Simulation summary

a-HfO2 carrying 6.7 OH nm⁻², 3.3 nm⁻² of which were then replaced by Cl, recoil ejection of HfCl from the surface, outward-normal kick to the whole HfCl group incl. shared ligands, 5 Hf-O, 1 Hf-Cl and 1 Cl-Hf bonds to the surface, Hf 3.39 Å below the highest atom, 1.19 nm² cell, 0 K, one trajectory, 14.33 eV recoil, departing fragment = kicked atoms plus ligands that stayed on them, minus any that broke away / r2SCAN molecular dynamics (remark: may be off, as the trajectory didn't conserve energy well; a learned potential made the glass) / kinetic energy of the departing fragment along the normal (at 14.8 fs): 12.00 eV / kinetic energy of the departing fragment along the normal (at 31.3 fs): 8.27 eV / kinetic energy of the departing fragment along the normal (at 52.3 fs): 5.16 eV / kinetic energy of the departing fragment along the normal (at 77.8 fs): 3.43 eV / kinetic energy of the departing fragment along the normal (at 107.8 fs): 2.66 eV / kinetic energy of the departing fragment along the normal (at 140.8 fs): 2.56 eV